First-principles data

Formula, System, Method, Remark, Result
tetragonal HfO₂ (P42/nmc), "polar-phase (101) in-plane lattice, ε∥ = 0%, this phase in its lowest-energy epitaxial orientation", r2SCAN+rVV10, -, mean Z* of Hf 5.28 e; mean Z* of O -2.64 e
the reaction Ru(cymene)* + O* → Ru(cyclo[C(CH(CH2)(CH3))CHCHC(CH3)CHCH])* + OH* on Ru(10-15), cymene: p-cymene, RPBE//rev-vdW-DF2, this method puts whole depositions too far uphill, "reaction energy E_rxn, non-interacting separate adsorbates -0.03 eV"